At the r2SCAN+rVV10 level, PbEuSe2 (lead europium selenide) (#166) shows an energy of formation of -1.5 eV per atom.
At the r2SCAN+rVV10 level, La3SbO5H (#160) shows an energy of formation of -3.0 eV per atom.
At the r2SCAN level, Ti3Mo2S2 (titanium molybdenum sulfide) (#139) shows an energy of formation of -0.8 eV per atom.
At the vdW-DF-cx level, TiZrSe4S2 (#6) shows an energy of formation of -1.1 eV per atom.
According to PBE, NaLaAu2Si2 (P-3m1) has an energy of formation of -0.5 eV per atom.
At the r2SCAN level, double perovskite WMgLaNaO6 (#12) shows an energy of formation of -2.9 eV per atom.
According to r2SCAN, MnOsF6 (manganese osmium fluoride) (#2) has an energy of formation of -2.3 eV per atom.
At the r2SCAN level, TiVC2 (P63/mmc) shows an energy of formation of -0.7 eV per atom.
According to r2SCAN+rVV10, palladium diselenide (PdSe2) (#10) (no spin) has an energy of formation of -0.2 eV per atom.
According to r2SCAN, ZrMoGe (zirconium molybdenum germanide) (#189) has an energy of formation of -0.6 eV per atom.
According to r2SCAN, BaRh3Bi2 intermetallic (#191) has an energy of formation of -0.3 eV per atom.
At the r2SCAN level, DyAuSi (P-6m2) shows an energy of formation of -0.9 eV per atom.
At the PBE level, PuSc2Ru intermetallic (#65) shows an energy of formation of -0.3 eV per atom.
At the r2SCAN level, BaZn6Al2 intermetallic (#166) shows an energy of formation of -0.1 eV per atom.
At the r2SCAN level, ThFeCo2Ni2 intermetallic (#65) shows an energy of formation of -0.2 eV per atom.
At the r2SCAN+rVV10 level, LaCuGa2 (Cmcm) shows an energy of formation of -0.6 eV per atom.